Computed values

Task: estimate the r2SCAN+rVV10 result for RbThTe2Cl (P21/m).
Answer: mean Rb Bader volume 29.1 Å³, mean Th Bader volume 23.5 Å³, mean Te Bader volume 51.6 Å³ and mean Cl Bader volume 37.0 Å³

Q: What does r2SCAN give for cubic CaCuAgIn (#216)?
A: The mean Ca Bader volume is 12.9 Å³, the mean Cu Bader volume is 19.8 Å³, the mean Ag Bader volume is 23.3 Å³ and the mean In Bader volume is 23.8 Å³.